Simulation summary

Formula	Space group	System	Theory	Result
MgRuSn₄	#140	neutral Mg vacancy, cell size N_atoms = 24	DFT (r2SCAN)	average outward displacement of the defect's nearest neighbors -0.067 Å; max. displacement of host atoms 0.109 Å
LaOBiSe₂	-	2D form	DFT-PBE	calculated band gap 0.94 eV